DFT results

At the MACE-MPA-0 (machine-learned potential) level, a neutral O vacancy (site 2 of 4) in Y2TaNbO8 (P2) (24-atom cell, from the pure elements) shows a formation energy of 5.68 eV.
According to r2SCAN, a neutral P vacancy (7-fold site) in Zr2As3P (Pm) (24-atom cell) has a DOS within ~0.4 eV of EF of 0.287 states/eV per atom.
According to PBEsol, LuAlTa2O8 (Immm, orthorhombic) has a mean Lu–neighbor distance (6 nearest neighbors) of 2.173 Å.
At the PBE+D3(BJ) level, Hf2ZrSe4Te2 (C2/m, monoclinic) shows a unit-cell parameter a of 14.33 Å, a b-axis lattice constant of 3.770 Å, a unit-cell parameter c of 9.011 Å, a ρ_calc of 7.238 g/cm3, a mean distance to the closest neighbouring atom of 2.708 Å and a β angle of the conventional unit cell of 106.1 deg.
According to optB88-vdW, the (0001) surface of LuF3 (P-3c1) (3.4 Å film) has an ionization potential (IP) of 8.88 eV.
At the PBE level, MnZnOS (P3m1) shows a largest local magnetic moment (spin contribution) of 4.325 μ_B.
At the PBEsol level, the (0 1 0) facet of oP10-FeB4 (5.3 Å thick layer) (remark: doubtful) shows a surface energy γ of 4.06 J/m².
According to r2SCAN, the (11-20) facet of wurtzite Si0.5Ge0.5 (H-terminated 5.9 Å slab) has an ionization potential (IP) of 5.23 eV.
According to PET-MAD-S 1.6 (machine-learned potential), the neutral point defect Vac_Te (site 4 of 7) in ordered W0.25Mo0.75S0.25Te1.75 (Pm, monoclinic) (relative to the pure elements, supercell of 48 atoms) (remark: doubtful: it includes the strain energy of another functional's geometry) has a formation energy of 2.26 eV.
At the PBEsol level, the (0 1 0) facet of W2MoGeSi5 (Cm, monoclinic) (4.6 Å thick layer) shows a work function Φ of 4.56 eV.
At the PBEsol level, the (100) surface of SrCa2MgPb2 (Pmn21) (10.2 Å film) shows a computed band gap Eg of 0.00 eV.
According to LAK, an atomically thin sheet of GeSb2Se4 (R3m, rhombohedral) (1L nanosheet) has a computed band gap Eg of 0.50 eV.